Computed values

At the DFT (PBEsol) level, a neutral Fe vacancy in UFe3B2 [P6/mmm] (36-atom cell) shows an average outward movement of the atoms coordinating the defect site of -0.181 Å and a maximum host-atom displacement Δr_max of 0.228 Å. According to DFT (r2SCAN), a neutral missing K atom (v(K)) (site 1 of 2) in trigonal HfK3O9Ta2 [P-3m1] (45-site supercell) has an average outward movement of the atoms coordinating the defect site of 0.037 Å and a maximum host-atom displacement Δr_max of 0.044 Å. At the DFT (r2SCAN) level, a neutral Sn vacancy in RuZnSn4 [I4/mcm] (24-atom cell) shows an average outward movement of the atoms coordinating the defect site of -0.080 Å and a maximum host-atom displacement Δr_max of 0.388 Å. According to DFT (r2SCAN), a neutral missing O atom (v(O)) in cubic AlBa2O6Ru [Fm-3m] (30-site supercell) (remark: not the ground state) has an average outward movement of the atoms coordinating the defect site of 0.102 Å and a maximum host-atom displacement Δr_max of 0.199 Å. At the DFT (r2SCAN) level, a neutral Ru vacancy in TiTaRuAl5 [P4/mmm] (32-atom cell) shows an average outward movement of the atoms coordinating the defect site of 0.034 Å and a maximum host-atom displacement Δr_max of 0.061 Å. At the DFT (r2SCAN) level, a neutral missing C atom (v(C)) (site 3 of 4) in monoclinic ordered W1.5Mo0.5C [P2/m] (36-site supercell) shows an average outward movement of the atoms coordinating the defect site of -0.056 Å and a maximum host-atom displacement Δr_max of 0.072 Å. At the DFT (r2SCAN) level, a neutral missing Pt atom (v(Pt)) in tetragonal Al2NiPt [I-4m2] (36-site supercell) shows an average outward movement of the atoms coordinating the defect site of -0.083 Å and a maximum host-atom displacement Δr_max of 0.246 Å. At the DFT (r2SCAN) level, a neutral missing Pd atom (v(Pd)) in rhombohedral AuP8Pd3 [R-3] (24-site supercell) shows an average outward movement of the atoms coordinating the defect site of -0.084 Å and a maximum host-atom displacement Δr_max of 0.137 Å. At the hybrid DFT (HSE06) level, a neutral missing O atom (v(O)) (3-fold site) in monoclinic H3KO2 [P21/c] (24-site supercell) shows an average outward movement of the atoms coordinating the defect site of -1.112 Å and a maximum host-atom displacement Δr_max of 1.122 Å. According to DFT (r2SCAN), neutral antisite Se on the Pb sublattice (Se(Pb)) (site 3 of 4) in orthorhombic ordered PbS0.75Se0.25 [Cmmm] (32-site supercell) has an average outward movement of the atoms coordinating the defect site of 0.093 Å and a maximum host-atom displacement Δr_max of 0.382 Å. According to DFT (r2SCAN), neutral antisite W on the Pt sublattice (W(Pt)) (site 1 of 2) in orthorhombic Ir4Mo5Pt2W [Pmm2] (48-site supercell) has an average outward movement of the atoms coordinating the defect site of -0.011 Å and a maximum host-atom displacement Δr_max of 0.050 Å. At the DFT (r2SCAN) level, a neutral missing Fe atom (v(Fe)) in orthorhombic Co5Fe2Si [Pbam] (32-site supercell) shows an average outward movement of the atoms coordinating the defect site of -0.038 Å and a maximum host-atom displacement Δr_max of 0.210 Å. According to DFT (PBEsol), a neutral missing Cr atom (v(Cr)) in monoclinic CrPt4 [C2/m] (30-site supercell) has an average outward movement of the atoms coordinating the defect site of -0.011 Å and a maximum host-atom displacement Δr_max of 0.027 Å. According to DFT (r2SCAN), neutral antisite W on the Mo sublattice (W(Mo)) in tetragonal Mo2NbSi8W [I4/mmm] (24-site supercell) has an average outward movement of the atoms coordinating the defect site of 0.003 Å and a maximum host-atom displacement Δr_max of 0.004 Å. At the hybrid DFT (HSE06) level, a neutral In vacancy (site 1 of 3) in In3Ga5N8 [Pm] (32-atom cell) shows an average outward movement of the atoms coordinating the defect site of 0.184 Å and a maximum host-atom displacement Δr_max of 0.329 Å. According to DFT (r2SCAN), a neutral missing Ni atom (v(Ni)) (site 3 of 4) in orthorhombic Mn2Ni9Pt [Cmmm] (24-site supercell) has an average outward movement of the atoms coordinating the defect site of -0.017 Å and a maximum host-atom displacement Δr_max of 0.142 Å. According to DFT (r2SCAN), neutral antisite Ga on the In sublattice (Ga(In)) (site 1 of 4) in orthorhombic As4GaIn4Sb [Imm2] (30-site supercell) has an average outward movement of the atoms coordinating the defect site of -0.142 Å and a maximum host-atom displacement Δr_max of 0.142 Å. According to DFT (r2SCAN), a neutral missing Sc atom (v(Sc)) in rhombohedral FeO6Sc2Sr [R-3] (30-site supercell) has an average outward movement of the atoms coordinating the defect site of 0.096 Å and a maximum host-atom displacement Δr_max of 2.193 Å. According to DFT (PBEsol), a neutral missing Y atom (v(Y)) in monoclinic F6KRb2Y (40-site supercell) has an average outward movement of the atoms coordinating the defect site of -0.051 Å and a maximum host-atom displacement Δr_max of 1.207 Å. At the DFT (r2SCAN) level, a neutral missing Fe atom (v(Fe)) (site 1 of 4) in cubic Fe15Si [Pm-3m] (32-site supercell) shows an average outward movement of the atoms coordinating the defect site of -0.099 Å and a maximum host-atom displacement Δr_max of 0.099 Å. At the DFT (r2SCAN) level, a neutral missing Ge atom (v(Ge)) in tetragonal Al7Ba2Ge [P-4m2] (40-site supercell) shows an average outward movement of the atoms coordinating the defect site of 0.010 Å and a maximum host-atom displacement Δr_max of 0.050 Å. According to DFT (r2SCAN), neutral antisite Co on the Ti sublattice (Co(Ti)) (12-fold site) in orthorhombic Co3NbTi2 [Imma] (24-site supercell) has an average outward movement of the atoms coordinating the defect site of -0.021 Å and a maximum host-atom displacement Δr_max of 0.263 Å. According to DFT (r2SCAN), a neutral missing Sn atom (v(Sn)) in rhombohedral Pd2Sc2Sn [R-3m] (35-site supercell) has an average outward movement of the atoms coordinating the defect site of -0.102 Å and a maximum host-atom displacement Δr_max of 0.294 Å. At the DFT (r2SCAN) level, neutral antisite Pd on the Cu sublattice (Pd(Cu)) in tetragonal CuNbPd6 [P4/mmm] (32-site supercell) shows an average outward movement of the atoms coordinating the defect site of 0.023 Å and a maximum host-atom displacement Δr_max of 0.027 Å.